We ran r²SCAN on Rb$_2$SmTbO$_4$ (rubidium samarium terbium oxide) (space group P2/m) and found that its density of states effective mass for electrons is 0.70 m0, its effective density of states for electrons at T = 300 K is 1.5e+19 cm^-3, its CB1–CB2 separation is 0.09 eV, its valence-band hole effective mass is 2.4 m0, its valence-band density-of-states effective mass is 6.8 m0 and its effective density of states in the valence band at 300 K is 4.5e+20 cm^-3.

We ran r²SCAN on TlCu(SeO$_4$)$_2$ (space group R-3) and found that its density of states effective mass for electrons is 9.1 m0, its effective density of states for electrons at T = 300 K is 6.9e+20 cm^-3, its energy difference from the first conduction band to the next with the same spin is 0.07 eV, its separation between the spin-up and spin-down conduction band minima is 3.13 eV, its valence-band hole effective mass is 3.1 m0 and its valence-band density-of-states effective mass is 7.5 m0.

We ran r²SCAN on Rb$_2$NaCrH$_6$ (rubidium sodium chromium hydride) (space group Fm-3m) and found that its density of states effective mass for electrons is 0.97 m0, its effective density of states for electrons at T = 300 K is 2.4e+19 cm^-3, its energy difference from the first conduction band to the next with the same spin is 0.40 eV and its energy offset ΔE to the next same-spin valence band is 0.00 eV.

We ran r2SCAN+U+rVV10 on RbK2TiBr6 (space group P1) and found that its density of states effective mass for electrons is 9.3 m0, its effective density of states for electrons at T = 300 K is 7.1e+20 cm^-3, its energy difference from the first conduction band to the next with the same spin is 0.04 eV, its separation between the spin-up and spin-down conduction band minima is 0.67 eV, its valence-band hole effective mass is 16 m0 and its valence-band density-of-states effective mass is 8.4 m0.

We ran r²SCAN on NaBa$_2$LaF$_8$ (sodium barium lanthanum fluoride) (space group I-4m2) and found that its density of states effective mass for electrons is 23 m0, its effective density of states for electrons at T = 300 K is 2.7e+21 cm^-3, its CB1–CB2 separation is 0.01 eV, its valence-band hole effective mass is 8.8 m0, its valence-band density-of-states effective mass is 17 m0 and its effective density of states in the valence band at 300 K is 1.8e+21 cm^-3.

When CsMoHP$_2$O$_9$ (space group P2$_1$/c) is calculated with r²SCAN, the density of states effective mass for electrons is 10 m0, the effective density of states for electrons at T = 300 K is 8.1e+20 cm^-3, the CB1–CB2 separation is 0.00 eV, the valence-band hole effective mass is 7.3 m0, the valence-band density-of-states effective mass is 6.9 m0 and the effective density of states in the valence band at 300 K is 4.5e+20 cm^-3.

When K$_2$SnP$_2$ (potassium tin phosphide) (space group Ibam) is calculated with r2SCAN+rVV10, the density of states effective mass for electrons is 1.8 m0, the effective density of states for electrons at T = 300 K is 6e+19 cm^-3, the CB1–CB2 separation is 0.31 eV, the valence-band hole effective mass is 1.8 m0, the valence-band density-of-states effective mass is 2.9 m0 and the effective density of states in the valence band at 300 K is 1.2e+20 cm^-3.

We ran r²SCAN on LuInO$_3$ (lutetium indium oxide) (space group P6$_3$cm) and found that its density of states effective mass for electrons is 0.35 m0, its effective density of states for electrons at T = 300 K is 5.3e+18 cm^-3, its CB1–CB2 separation is 1.02 eV, its valence-band hole effective mass is 2.8 m0, its valence-band density-of-states effective mass is 8.7 m0 and its effective density of states in the valence band at 300 K is 6.5e+20 cm^-3.